DFT results

1. Cd2MgSe2S [Cmc21]: r2SCAN+rVV10 ρ_calc 4.61 g/cm³, energy above the lowest-energy combination of other phases 42 meV per atom, E_coh 3.17 eV per atom
2. Ba3MgTa2O9 [P63/mmc], (10-12) surface: DFT (r2SCAN) surface energy σ 1.05 J/m^2
3. IrYO4 [P21/c]: DFT (r2SCAN) volume 12.1 Å^3/atom
4. Zn8Ti6GeOsN16 [P1], treated as non-magnetic: r2SCANh heat of formation -0.78 eV per atom
5. half-Heusler CoNbSb [F-43m], (110) surface: r2SCAN+rVV10 surface energy σ 1.34 J/m^2
6. BiPtPd2 [Pmma]: r2SCAN+rVV10 magnetic moment per atom 0.00 μB/atom
7. ScNbSi [P4/nmm]: DFT (r2SCAN) ρ_calc 4.93 g/cm³, energy above the lowest-energy combination of other phases 0 meV per atom, E_coh 5.74 eV per atom, D(E_F) 0.47 per eV per atom
8. Zn2SbI [I-42d]: r2SCAN+rVV10 magnetic moment per atom 0.00 μB/atom